Computed values

HSE06 on r2SCAN geometries predicts that an In atom (with a share of the trapped electrons; neighbours O at 2.06, 2.15 and 2.17 Å; nearest metal In at 2.78 Å; 2.25 Å from the defect) at interstitial H (charge -1; as a hydroxyl; nearest metals In at 2.3 Å, In at 2.7 Å, Zn at 2.8 Å, In at 2.8 Å and Zn at 3.0 Å) in In-Zn-O in the amorphous phase (In:Zn at. ratio 1:1) (remark: such values missed their lab check, which had only other elements; a learned potential made the glass; it may ionize in a larger cell; metals trap two of the electrons, and in HSE06 such forms are almost never as stable as charge +1; includes a lasting rearrangement of the glass) has a quadrupole coupling constant C_Q of ¹¹⁵In of -374 MHz and an EFG tensor asymmetry of 0.70.

HSE06 on r2SCAN geometries predicts that an In atom (bonded to 6 O at 2.07 to 2.28 Å) in In-Ga-O in the amorphous phase (In:Ga at. ratio 1:5) (quenched, defect-free, sample ID 1) (remark: such values missed their lab check, which had only other elements; a learned potential made the glass) has a quadrupole coupling constant C_Q of ¹¹⁵In of -223 MHz.

r2SCAN predicts that an In atom (bonded to 5 O at 2.06 to 2.29 Å) in amorphous InGaZnO4 with a low mass density of 5.53 g cm⁻³ (quenched, defect-free, sample ID 6) (remark: such values missed their lab check, which had only other elements; a learned potential made the glass) has a quadrupole coupling constant C_Q of ¹¹⁵In of 221 MHz and an EFG tensor asymmetry of 0.79.

LAK on r2SCAN geometries predicts that an In atom (bonded to 5 O; 3.54 Å from the defect) at interstitial H (charge -1; as a hydroxyl; nearest metals Ga at 2.5 Å, Zn at 2.7 Å, In at 2.7 Å, Zn at 3.1 Å and In at 3.2 Å) in a-InGaZnO (In:Ga:Zn = 4:1:1) (remark: such values missed their lab check, which had only other elements; a learned potential made the glass; it may ionize in a larger cell; metals trap two of the electrons, and in HSE06 such forms are almost never as stable as charge +1) has a quadrupole coupling constant C_Q of ¹¹⁵In of -236 MHz.

LAK on r2SCAN geometries gives an In atom (bonded to 5 O and 1 H; to 5 O without the defect; 2.00 Å from the defect) at an O vacancy holding one H (charge -1; as H on metal; the missing O was bonded to 2 In and 1 Zn; nearest metals Ga at 1.1 Å, Zn at 1.8 Å, Zn at 2.0 Å, In at 3.3 Å and Zn at 3.4 Å) in a-InGaZnO (In:Ga:Zn = 3:1:1) (remark: such values missed their lab check, which had only other elements; a learned potential made the glass; it may ionize in a larger cell; metals trap two of the electrons, and in HSE06 such forms are almost never as stable as charge +1; the sign means little, as η is near 1) a quadrupole coupling constant C_Q of ¹¹⁵In of -130 MHz.

HSE06 on r2SCAN geometries predicts that an In atom (bonded to 4 O; 3.94 Å from the defect) at an O vacancy holding two H (charge +2; as one H on metal and a hydroxyl; the missing O was bonded to 2 In and 1 Ga; nearest metals Ga at 1.7 Å, In at 2.1 Å, Zn at 3.2 Å, In at 3.3 Å and Zn at 3.4 Å) in a-InGaZnO (In:Ga:Zn = 5:1:6) (remark: such values missed their lab check, which had only other elements; a learned potential made the glass) has a quadrupole coupling constant C_Q of ¹¹⁵In of 186 MHz.

r2SCAN gives an In atom (bonded to 6 O at 2.07 to 2.33 Å) in amorphous In-Ga-Zn oxide (In:Ga:Zn = 1:1:2) (defect-free, quenched sample 4) (remark: such values missed their lab check, which had only other elements; a learned potential made the glass) a quadrupole coupling constant C_Q of ¹¹⁵In of 197 MHz and an EFG tensor asymmetry of 0.82.

HSE06 on r2SCAN geometries predicts that an In atom (bonded to 4 O and 2 H; to 5 O without the defect; 1.88 Å from the defect) at an O vacancy holding two H (charge 0; as two H on metals; the missing O was bonded to 4 In; nearest metals In at 2.1 Å, In at 2.2 Å, In at 2.3 Å, In at 2.3 Å and In at 3.4 Å) in a-InGaZnO (In:Ga:Zn = 10:1:1) (remark: such values missed their lab check, which had only other elements; a learned potential made the glass) has a quadrupole coupling constant C_Q of ¹¹⁵In of -138 MHz.

LAK on r2SCAN geometries predicts that an In atom (bonded to 6 O at 2.13 to 2.28 Å) in a-InGaZnO (In:Ga:Zn = 4:2:3) (quenched, defect-free, sample ID 1) (remark: such values missed their lab check, which had only other elements; a learned potential made the glass) has a quadrupole coupling constant C_Q of ¹¹⁵In of -119 MHz.

HSE06 on r2SCAN geometries predicts that an In atom (bonded to 6 O; 3.47 Å from the defect) at interstitial H (charge -1; as H on metal; nearest metals Ga at 1.7 Å, In at 1.7 Å, Ga at 2.6 Å, In at 2.9 Å and In at 3.4 Å) in In-Ga-O in the amorphous phase (In:Ga at. ratio 3:1) (remark: such values missed their lab check, which had only other elements; a learned potential made the glass; usually not the lowest form at this charge; includes a lasting rearrangement of the glass; the sign means little, as η is near 1) has a quadrupole coupling constant C_Q of ¹¹⁵In of 237 MHz.

LAK on r2SCAN geometries predicts that an In atom (bonded to 6 O; to 5 O without the defect; 3.30 Å from the defect) at interstitial H (charge -1; as H on metal; nearest metals Zn at 1.9 Å, In at 1.9 Å, In at 2.1 Å, In at 3.2 Å and In at 3.3 Å) in a-InGaZnO (In:Ga:Zn = 2:2:1) (remark: such values missed their lab check, which had only other elements; a learned potential made the glass; usually not the lowest form at this charge) has a quadrupole coupling constant C_Q of ¹¹⁵In of -159 MHz.

LAK on r2SCAN geometries predicts that an In atom (bonded to 5 O at 2.02 to 2.42 Å) in In-Ga-O in the amorphous phase (In:Ga at. ratio 1:1) (quenched, defect-free, sample ID 1) (remark: such values missed their lab check, which had only other elements; a learned potential made the glass) has a quadrupole coupling constant C_Q of ¹¹⁵In of 304 MHz.